DFT results

| compound | space group | case | functional | result |
|---|---|---|---|---|
| ordered Ge0.625Si0.375 | Cm | P_Si center (site 1 of 3), 8.33% P-doped | r2SCAN | lattice constant a 14.63 Å; lattice constant b 3.930 Å; lattice constant c 6.820 Å; mean distance from the doped site to its 4 nearest neighbours 2.417 Å; change in volume per atom 0.061 % |
| ordered Sc0.25Al0.75N | P-43m | - | LDA | hole mass (harmonic mean over directions) 1.873 m_e |